First-principles data

r²SCAN+rVV10 gives aluminium monotelluride (space group Fmm2) a number of 3p electrons per aluminum atom in filled states of 1.9, a number of 5s electrons per tellurium atom in filled states of 1.7, a tellurium 5s band centre (filled states only, valence band top at zero) of -11.49 eV, a number of 5p electrons per tellurium atom in filled states of 4.3 and a tellurium 5p band centre (filled states only, valence band top at zero) of -3.00 eV.